formula & case & theory & shortest interfacial N–Ru bond, adsorbate N to surface Ru [Å] & N–N bond distance in the adsorbate [Å] \\
\hline
N2 adsorbed on O-precovered Ru(0001) with 9.8 O atoms per nm² & simulation cell of 1.02 nm² in the surface plane & rev-vdW-DF2 & 2.01 & 1.11 \\